elemental silicon (Si) in Fd-3m, cleavage through a sheet of In on Si sites in the (111) plane, indium sheet concentration 1.95/nm², equivalent to 1 in every 4 primitive planar cells, neutral supercell, split at an interlayer distance of 2.36 Å by r2SCAN meta-GGA (remark: not checked against measurements) -> change in work of separation per In solute atom vs. the undoped crystal, without surface relaxation -0.56 eV, maximum traction under rigid separation 20.8 GPa, relative shift of the maximum traction from the pure-crystal value -6.5 %